Simulation summary

We ran r2SCAN, intrinsic part, bands filled at 300 K on trigonal Ir3 Mg1 Sc2 (P3̄m1) and found that its spin Hall conductivity in r2SCAN is -78 ħ/e S/cm and its spin Hall conductivity in r2SCAN with the spin along its own flow is 23 ħ/e S/cm. When orthorhombic Ba2 Rh2 Sn1 (Immm) is calculated with r2SCAN, intrinsic part, bands filled at 300 K, the spin Hall conductivity in r2SCAN is 236 ħ/e S/cm and the spin Hall conductivity in r2SCAN with the spin along its own flow is 50 ħ/e S/cm.